{"compound": "bare anatase TiO2(101)", "system": "C atom (bonded to 2 O and C) of intact adsorbed EtCOOH, coverage 0.86 per nm²", "method": "r2SCAN ΔSCF on r2SCAN+rVV10 geometries", "remark": "not checked against measurements; less sure, as electrons probably drifted into a level that the hole pulls down", "C 1s core-level shift relative to C bonded to 2 O and C in gas-phase EtCOOH [eV]": -0.22, "final-state (screening) part of the C 1s shift (relative to C bonded to 2 O and C in gaseous EtCOOH) [eV]": -1.73}
{"compound": "gaseous Si(iPr)4", "system": "name: tetraisopropylsilane", "method": "binary-encounter-Bethe (BEB) theory on G0W0 levels//ωB97X-D3(BJ)", "remark": "not checked against measurements", "⟨σ_ion v⟩ for Maxwellian electrons at kT_e = 2 eV [m³/s]": 8.7e-16, "⟨σ_ion v⟩ for Maxwellian electrons at kT_e = 3 eV [m³/s]": 7.6e-15, "⟨σ_ion v⟩ for Maxwellian electrons at kT_e = 5 eV [m³/s]": 5.2e-14, "⟨σ_ion v⟩ for Maxwellian electrons at kT_e = 10 eV [m³/s]": 2.8e-13}